Computed values

At the r²SCAN+rVV10 level, monoclinic (P21/c) Hf0.5Zr0.5O2 with P on 12.5% of the cation sites and compensating vacancies on 3.12% of the cation sites (stress-free, one quasi-random Zr14Hf13P4O64 cell) (remark: not checked against measurements) shows a calculated Eg (counting any defect levels) of 3.95 eV. At the PBEsol level, Ti-doped orthorhombic Pbcn Hf₀.₅Zr₀.₅O₂ with 6.25% of cation sites doped (in-plane lattice fixed to the polar phase's (001) plane at -3% biaxial strain, most stable orientation of this phase, one Hf₁₅Zr₁₅Ti₂O₆₄ special quasirandom structure) (remark: not checked against measurements) shows a calculated Eg (counting any defect levels) of 3.60 eV. According to HSE06 on r²SCAN+rVV10 geometries, layered h-Al₀.₇₅Sc₀.₂₅N (constrained flat) doped with 4.17 cat.% Be and with O on 4.17% of the anion sites (zero stress, one Al₃₄Sc₁₂Be₂N₄₆O₂ special quasirandom structure (SQS)) (remark: this method missed its lab check) has a calculated Eg (counting any defect levels) of 3.13 eV. According to HSE06 on r²SCAN+rVV10 geometries, baddeleyite-type (P21/c) ZrO₂ with Al substituting 6.25% of the cations, dopant-compensating vacancies on 1.56% of the O sites and additional uncompensated vacancies on 3.12% of the O sites (zero stress, one Zr₃₀Al₂O₆₁ special quasirandom structure (SQS)) (remark: not checked against measurements) has a calculated Eg (counting any defect levels) of 1.52 eV. According to LDA, (Zn, Ti) co-doped layered hexagonal GaN with 12.5% Zn and 12.5% Ti on the cation sites, layers held flat (zero stress, one Ga₃₆Zn₆Ti₆N₄₈ special quasirandom structure (SQS)) (remark: the same calculation in HSE06 missed its lab check) has a calculated Eg (counting any defect levels) of 1.06 eV. At the HSE06 on r²SCAN+rVV10 geometries level, (Gd, Ta) co-doped monoclinic HfO₂ (P21/c) with 6.25% Gd and 6.25% Ta on the cation sites (zero stress, one Hf₂₈Gd₂Ta₂O₆₄ special quasirandom structure (SQS)) (remark: not checked against measurements; 4f levels left out) shows a calculated Eg (counting any defect levels) of 5.24 eV. At the PBEsol level, layered hexagonal (held flat) Al0.67Sc0.33N with Ga on 8.33% of the cation sites (clamped to the wurtzite phase's (0001) plane at +1% biaxial strain, one quasi-random Al28Sc16Ga4N48 cell) (remark: the same calculation in HSE06 missed its lab check) shows a calculated Eg (counting any defect levels) of 1.45 eV. At the HSE06 on r²SCAN+rVV10 geometries level, polar orthorhombic (Pca21) Hf0.5Zr0.5O2 with Gd on 3.12% of the cation sites, Sc on 3.12% of the cation sites and compensating vacancies on 1.56% of the O sites (stress-free, one quasi-random Hf15Zr15GdScO63 cell, uniform polarization reversal with oxygen crossing the cation planes, through Pbcm) (remark: 4f levels left out) shows a calculated Eg (at the transition state) of 4.70 eV. According to HSE06 on r²SCAN+rVV10 geometries, Hf₀.₅Zr₀.₅O₂:La (Pca2₁, 6.25% cation-site substitution, 1.56% of O sites vacant for charge balance) (zero stress, single Hf₁₅Zr₁₅La₂O₆₃ SQS, homogeneous polarization switching via the tetragonal phase) (remark: the tetragonal structure is distorted) has a calculated Eg (at the transition state) of 5.53 eV. At the r²SCAN+rVV10 level, layered hexagonal (held flat) Al0.67Sc0.33N with O on 6.25% of the anion sites and compensating vacancies on 2.08% of the cation sites (stress-free, one quasi-random Al31Sc16N45O3 cell) (remark: the same calculation in HSE06 missed its lab check) shows a calculated Eg (counting any defect levels) of 2.07 eV. According to HSE06 on r²SCAN+rVV10 geometries, Pca2₁ HfO₂ with Y on 6.25% and Nb on 6.25% of the cation sites (zero pressure, single Hf₂₈Y₂Nb₂O₆₄ SQS realization, lowest switching path found with all atoms free to move independently, 32 f.u.) has a calculated Eg (at the transition state) of 4.63 eV. According to HSE06 on r²SCAN+rVV10 geometries, rock-salt MgO with 2 Be for Mg in 16 formula units (one quasi-random cell, (111) film clamped to the lattice of VN, space group P1) (remark: not checked against measurements) has a calculated Eg of 6.70 eV. At the HSE06 on r²SCAN+rVV10 geometries level, SrSnO₃ in its perovskite form (film orientation (001), biaxial strain 0%, space group Pnma (No. 62)) (remark: not checked against measurements) shows a calculated Eg of 3.63 eV. According to r²SCAN+rVV10, a 180° domain wall of (010) orientation in HfO₂ in its polar orthorhombic Pca2_1 structure (with the tetragonal pattern reversed and the polar layers shifted by half a cell) (remark: not checked against measurements) has a calculated Eg (of a single domain, on the supercell's k-mesh) of 4.98 eV, a calculated Eg (with the walls, on the supercell's k-mesh) of 4.22 eV, a valence band edge relative to the single-domain value of 0.51 eV and a conduction band minimum relative to that of a single domain of -0.25 eV. According to LDA, perovskite SrTiO3 with 6 Sn for Ti in 8 formula units (one quasi-random cell, stress-free, space group P21) (remark: not checked against measurements) has a calculated Eg of 2.87 eV. According to HSE06 on r²SCAN+rVV10 geometries, ZrO₂:Y (Pca2₁, 6.25% cation-site substitution, 1.56% of O sites vacant for charge balance) ((001) film, εxx = εyy = -2%, single SQS cell (Zr₃₀Y₂O₆₃)) (remark: not checked against measurements) has a calculated Eg (counting any defect levels) of 4.85 eV. According to r²SCAN+rVV10, rock salt ZnO with uncompensated vacancies on 2.08% of the O sites (no applied stress or strain, modeled with a Zn₄₈O₄₇ cell) (remark: the same calculation in HSE06 missed its lab check) has a calculated Eg (counting any defect levels) of 1.14 eV. At the rev-vdW-DF2 level, a bilayer of α-In2Se3 (fourfold side up) on α-In2Se3 (fourfold side down) in AbBcA BaCcB stacking (at +1% biaxial strain, sites lettered from the bottom, anions in capitals) (remark: not checked against measurements) shows a calculated Eg of 0.40 eV. According to LDA, rutile-type TiO₂ ((110) film strained 25% of the way to the lattice of MoO2, space group Imma) (remark: not checked against measurements) has a calculated Eg of 1.88 eV. According to r²SCAN+rVV10, wurtzite GaN with Ca on 25% of the cation sites and Ti on 25% of the cation sites (stress-free, one quasi-random Ga24Ca12Ti12N48 cell) (remark: the same calculation in HSE06 missed its lab check) has a calculated Eg (counting any defect levels) of 1.81 eV. At the HSE06 on r²SCAN+rVV10 geometries level, wurtzite AlN carrying Be on the cation sublattice at 8.33% site occupancy and O on the anion sublattice at 8.33% site occupancy (zero pressure, single Al₄₄Be₄N₄₄O₄ SQS realization, lowest switching path found with all atoms free to move independently, 48 f.u.) shows a calculated Eg (at the transition state) of 5.06 eV. At the HSE06 on r²SCAN+rVV10 geometries level, Pca2₁ Hf₀.₅Zr₀.₅O₂ with 6.25% Ga on cation sites and 3.12% F on anion sites (zero pressure, single Hf₁₅Zr₁₅Ga₂O₆₂F₂ SQS realization, lowest switching path found with all atoms free to move independently, 32 f.u.) shows a calculated Eg (at the transition state) of 5.80 eV. At the r²SCAN+rVV10 level, antipolar Pbca-ZrO₂ with 12.5% of the host cations replaced by samarium and 3.12% of the oxygen sites left vacant to compensate (zero stress, one Zr₂₈Sm₄O₆₂ special quasirandom structure (SQS)) (remark: not checked against measurements; 4f levels left out) shows a calculated Eg (counting any defect levels) of 4.12 eV. At the HSE06 on r²SCAN+rVV10 geometries level, tetragonal P42/nmc HfO₂ with Si substituting 6.25% of the cations (in-plane lattice fixed to the polar phase's (001) plane at 0% biaxial strain, most stable orientation of this phase, one Hf₃₀Si₂O₆₄ special quasirandom structure) (remark: not checked against measurements; the tetragonal cell is distorted, and is tetragonal only on average) shows a calculated Eg (counting any defect levels) of 6.26 eV.